| Crystal | Space group | Functional | Surface energy [J/m²] |
|---|---|---|---|
| Zr2MnFe3(10-11) surface | R-3m, No. 166 | r2SCAN | 2.3 |